hybrid DFT (HSE06) predicts that ordered KTe0.5S1.5 (space group P21/c) has a calculated max. energy gap near E_F of 3.351 eV and a calculated electronic gap between occupied and empty levels of 3.351 eV.

MACE-MPA-0 (machine-learned potential) gives CaRhPtGa2 (space group P4/nmm) a VRH shear modulus G of 24.25 GPa, a polycrystalline Young's modulus (Hill) of 66.41 GPa, an elastic stiffness coefficient c11 of 110.7 GPa, an elastic stiffness coefficient c12 of 59.12 GPa, an elastic stiffness coefficient c13 of 78.11 GPa and an elastic stiffness coefficient c33 of 116.0 GPa.

MACE-MPA-0 (machine-learned potential) gives ScPd4ZnGa2 (space group Immm) (remark: doubtful: it relaxed to a cell whose proportions differ from the given one's by over 8%) an E_form of -0.70 eV per atom.

DFT (PBEsol) gives a Sr substitutional on Cs (SrCs) in Cs2HfBrI5 (space group I4mm) (1 out of 8) a substitution energy of 0.60 eV.

hybrid DFT (HSE06) gives a (100)-oriented TiV2WN2 surface (space group Imm2) (film thickness 7.9 Å) (remark: doubtful: it includes the strain energy of another functional's geometry) a surface energy of 2.03 J/m2.

DFT (r2SCAN) predicts that Li substituting for Pd (site 2 of 2) in Ti3Pd4Ag (space group Pmma) (1 in 16) has a substitution energy of 1.21 eV.

SOGGA gives LaScNi2Ga2 (space group P-3m1) (remark: doubtful: it includes the strain energy of another functional's geometry) an E_form of -0.61 eV per atom.

DFT (r2SCAN) gives the (001) surface of V10Mn (space group C2/m) (14.6 Å film) a vacuum work function of 3.93 eV.